DFT results

Crystal & Space group & System & Method & Result & lab value \\
\hline
CuSc$_3$O$_5$ & C2/m & - & r2SCAN & formation energy -3.20 eV per atom & - \\
(120) NbMoO$_4$ surface & Pca2$_1$ & - & r2SCAN+U & ionization energy 5.40 eV & - \\
Ca$_3$N$_2$ & Pnma & no spin & r2SCAN & formation energy -0.84 eV per atom & Ca3N2 (Ia-3): formation enthalpy = -431 kJ/mol (298 K) \\
Zn$_2$FeScO$_5$ & P6$_3$/mmc & - & r2SCAN+U & computed least direct gap 2.00 eV & - \\
Ta$_4$NiH$_5$ & I$\bar{4}$m2 & - & r2SCAN & formation energy -0.12 eV per atom & - \\
(11$\bar{2}$2) Ca$_2$VMoN$_4$ surface & P6$_3$/mmc & - & r2SCAN & work function 2.40 eV & - \\
Mn2GeSe5 & P21/m & - & r2SCAN+rVV10 & volume 21.9 Å³ per atom & - \\
Ag$_4$ZnS$_3$ & P2$_1$ & - & r2SCAN+rVV10 & volume 18.6 Å³ per atom & - \\
FeRu2 & Cmcm & - & r2SCAN & computed band gap 0.00 eV & - \\
VS$_2$F & Cmcm & - & r2SCAN+rVV10 & formation energy -1.54 eV per atom & - \\
La2Pd12Si7 & P-3 & - & r2SCAN & formation energy -0.81 eV per atom & - \\
Co$_7$H & R$\bar{3}$m & - & r2SCAN & lowest optical vibration at Γ 70 cm⁻¹; highest vibration at Γ, without the longitudinal shift 960 cm⁻¹ & - \\
InMo$_2$N$_3$ & P$\bar{6}$m2 & - & r2SCAN & formation energy -0.38 eV per atom & - \\
(0001) MnFeCo surface & P$\bar{3}$m1 & - & r2SCAN & surface energy 1.92 J/m² & - \\
ordered Ba$_{0.6}$Ca$_{0.4}$O & P1 & - & r2SCAN & volume 18.6 Å³ per atom & - \\
ilmenite-type AgSbO$_3$ & - & - & r2SCAN & density 6.66 g/cm³; energy above competing phases 16 meV/atom; cohesive energy 3.89 eV/atom & - \\